Computed values

[DFT-PBEsol] Ga2AlAs3 (P6_3mc): lowest optical-branch frequency at the BZ center (negative for an imaginary mode) = 36.37 cm^-1, mean κ_lat (T = 300 K) = 28.06 W/(m K), phonon thermal conductivity κph in the plane normal to c at 300 K = 31.70 W/(m K), lattice contribution to the c-axis thermal conductivity at 300 K = 20.77 W/(m K), Tr(κL)/3 at 300 K with zero isotopic mass variance = 28.43 W/(m K)
[DFT (r2SCAN)] Ga3SbN2 (Cmc2_1): lowest optical-branch frequency at the BZ center (negative for an imaginary mode) = 85.54 cm^-1
[DFT-PBEsol] zincblende gallium arsenide, ε_[111] = +2.4%, uniaxial: lowest optical-branch frequency at the BZ center (negative for an imaginary mode) = 253.0 cm^-1
[HSEsol] Ga3NPSb (P3m1): lowest optical-branch frequency at the BZ center (negative for an imaginary mode) = 49.05 cm^-1
[DFT-PBEsol] BaNiZnF6 (P312): lowest optical-branch frequency at the BZ center (negative for an imaginary mode) = 73.11 cm^-1
[DFT (r2SCAN)] Hf3Ru2Co (P4/mmm): lowest optical-branch frequency at the BZ center (negative for an imaginary mode) = 69.85 cm^-1
[DFT-PBEsol] aluminum niobate (Pnc2): lowest optical-branch frequency at the BZ center (negative for an imaginary mode) = 144.2 cm^-1, mean electronic dielectric constant ε∞ = 5.118, orientationally averaged refractive index in the long-wavelength limit = 2.262
[DFT-PBEsol] KClF6 (R-3) (remark: doubtful: two programs disagree under PBEsol): lowest optical-branch frequency at the BZ center (negative for an imaginary mode) = 36.20 cm^-1